formula & case & functional & solution energy of Ge on the W site [eV] & enthalpy of solution of Ge substituting for W at the solubility limit [eV] & ΔV per Ge-for-W substitution [Å³] & binding energy between a vacancy and substitutional germanium on the tungsten site [eV] \\
\hline
bcc tungsten & Ge in dilute solid solution & r2SCAN & 1.19 & 1.19 & -1.5 & 0.62 \\